First-principles data

Q: What does DFT (PBEsol) give for AlInCdO4 (R3m, #160)?
A: The electron band mass is 0.21 mₑ.

Q: What does PBE+D3(BJ) give for BiSbSeTe2 (R3m, #160)?
A: The atomic volume is 30.7 Å^3/atom.